symmetric Σ5 [001] tilt grain boundary on the (210) plane of CsCl-type NiAl containing P in place of Ni, 2.73 solute atoms per nm²; r2SCAN; smallest distance between an phosphorus atom and any nickel atom 2.19 Å; smallest distance between an phosphorus atom and any aluminum atom 2.46 Å; net Bader charge of the P solute atom -1.65 e; GB expansion along the plane normal, referenced to the clean GB 0.09 Å